First-principles data

An In atom (neighbours O at 2.06, 2.06, 2.09 and 2.11 Å; nearest metal Zn at 3.24 Å; 5.4 Å from the defect) at an O vacancy (charge +1; the missing O was bonded to 1 In, 1 Ga and 2 Zn; nearest metals In at 1.9 Å, Zn at 2.3 Å, Zn at 2.4 Å, Ga at 2.7 Å and Zn at 3.6 Å) in amorphous InGaZnO₄ with a low mass density of 5.24 g cm⁻³ was studied in r²SCAN (remark: not checked against measurements; a learned potential made the glass; this method's Ga and In couplings were 30 to 70% too small in two measured radicals; the isotropic part lacks core polarization; this form is never the stable one in HSE06), where its isotropic part of the ¹¹⁵In hyperfine tensor equals 158 MHz, its principal value of A(¹¹⁵In) with the smallest magnitude equals 154 MHz, its ¹¹⁵In HFCC (intermediate-magnitude principal component) equals 155 MHz and its ¹¹⁵In HFCC (largest-magnitude principal component) equals 164 MHz.